DFT results

DFT-r2SCAN run on Ta5NbC4 (C2/m, #12), dilute V impurity finished: solution energy of V on the Ta site = -0.29 eV, solution energy of V on the Ta site at saturation = 0.24 eV, ΔV per V-for-Ta substitution = -3.2 Å3